Calculated properties

Task: estimate the r²SCAN result for C15 YFe2.
Answer: computed band gap 0.00 eV

Q: What does DD-r2SCANH with spin-orbit coupling give for rhombohedral perovskite LAO?
A: The smallest vertical gap relative to the band gap Eg, both from DD-r2SCANH is 0.00 eV.